Simulation summary

We ran r²SCAN on AgBr7 [P-1] and found that its r2SCAN-calculated gap in the absence of spin-orbit effects is 1.28 eV.

We ran r2SCAN+rVV10 on La5TeS4 [Immm] and found that its product of resistivity and electron mean free path along the least favourable axis is 16.7 ×10⁻¹⁶ Ω m².

When Tl2PbGe2S6 [C2/c, monoclinic] is calculated with r2SCAN+rVV10, the theoretical SOC-corrected minimum direct gap is 1.98 eV.

When Na2Mg2F7 [Fd-3m, cubic] is calculated with r²SCAN, the ΔHf is -3.11 eV atom⁻¹.